Compound; Space group; Functional; Remark; Highest-frequency Γ mode without LO–TO splitting [cm^-1]
SnAsGe2; #25; PET-OMat-S (machine-learned potential); without LO-TO splitting; 166
InBSF4; #216; PBE; "doubtful; without LO-TO splitting"; 1008